Si(100)-(2×1) slab with one OH at the same end of every dimer in a row and one H at the opposite end, C atom (in a molecule with no bond to the surface; bonded to 2 O and C) of intact adsorbed acetic acid, coverage = 0.85/nm2; r2SCAN+rVV10 (remark: at best metastable, as a reacted form is lower); shortest bond length C-O: 1.22 Å; longest bond length C-O: 1.32 Å; bond length C-C: 1.50 Å; height above the adsorbate-free surface's top heavy atom: 1.3 Å
ZnO(0001) (wurtzite, hydroxylated, 5.6 bridging OH/nm²), C atom (in C2F3O2; bonded to 2 O and C) of the adsorbed product of the step OH* + CF3COOH → O2CCF3* + H2O, coverage = 0.92/nm2; r2SCAN+rVV10 (remark: the slab has an unscreened polarization field; the product may have lower forms); shortest bond length C-O: 1.24 Å; longest bond length C-O: 1.25 Å; bond length C-C: 1.55 Å; height above the adsorbate-free surface's top heavy atom: 1.1 Å